Calculated properties

ωB97M-V//ωB97X-D3(BJ) predicts that the gas-phase dissociation NiMe2(cod)⁺ (rearranged) → NiMe(cod) + CH3⁺ (cod: 1,5-cyclooctadiene) (remark: not checked against measurements) has a dissociation energy at 0 K of 6.49 eV.

ωB97M-V//ωB97X-D3(BJ) gives the gas-phase dissociation MoCl5(hmds)⁺ (rearranged) → MoCl4(hmds) + Cl⁺ (hmds: bis(trimethylsilyl)amido) (remark: not checked against measurements; the ion is at best metastable) a dissociation energy at 0 K of 6.02 eV.

ωB97M-V//ωB97X-D3(BJ) predicts that the gas-phase dissociation Zr(SiMe3)(OMe)3⁻ → Zr(OMe)3 + SiMe3⁻ (remark: not checked against measurements; the ion is at best metastable; a dipole-bound anion wouldn't show in this basis) has a dissociation energy at 0 K of 1.61 eV.

ωB97M-V//ωB97X-D3(BJ) predicts that NO⁻ loss from Fe(NO)$_2$⁻ to form Fe(NO) in the gas phase (remark: not checked against measurements; spin-contaminated; a ground state's spin is unsure) has a dissociation energy at 0 K of 4.02 eV.